Q: What does RPBE give for α-GeTe (11-20) (R3m, no. 160) (8.5 Å thick film)?
A: The electron affinity χ is 3.95 eV.
Measurements on GeTe (R3m) find an electron affinity of 4.2 eV (2e+20 carriers per cm³, from Al-Al2O3-GeTe junction, tunnelling).

Task: estimate the r2SCAN+D4 result for a two-dimensional crystal of ordered InSe0.5S0.5 (remark: doubtful).
Answer: electron affinity χ 4.53 eV